{"formula": "CsGaP", "sg": "Immm", "xc": "DFT (PBEsol)", "lowest zone-centre optic mode frequency (negative when imaginary) [1/cm]": 42.01}